First-principles data

formula  symmetry  theory  result
MnCo2Ir  Cmcm  r²SCAN  volume per atom 12.7 Å^3/atom
orthorhombic La3MoS6  No. 58  r²SCAN+rVV10  highest magnetic moment on any atom 1.95 Bohr magnetons; magnetisation μ_0M 0.00 T; ferromagnetic stabilization energy relative to the lowest competing magnetic order -7 meV per magnetic atom